Calculations on Ba3SiO (space group Pnma) with r2SCAN+rVV10 yield a crystallographic density D<sub>x</sub> of 4.86 g/cm3, an energy relative to competing phases of 115 meV/atom and a cohesive energy of 4.20 eV/atom.
With r2SCAN, we obtain for GaCoZr<sub>4</sub> (space group P4/mcc, #124) a formation enthalpy of -0.32 eV/atom.